[r²SCAN] Sc3Ir4Si4 [Immm]: mean Bader charge (Sc) = 1.62 e, mean Bader charge (Ir) = -1.62 e, mean Bader charge (Si) = 0.40 e
[r²SCAN] SrCu9Sn4 [I4/mcm]: mean Bader charge (Sr) = 1.41 e, mean Bader charge (Cu) = -0.17 e, mean Bader charge (Sn) = 0.02 e
[r2SCAN+U] Ba4NiRe2O12 [R-3m]: mean Bader charge (Ba) = 1.63 e, mean Bader charge (Ni) = 1.39 e, mean Bader charge (Re) = 3.06 e, mean Bader charge (O) = -1.17 e
[r²SCAN] CrNi2Rh [Pmm2]: mean Bader charge (Cr) = 0.84 e, mean Bader charge (Ni) = -0.13 e, mean Bader charge (Rh) = -0.57 e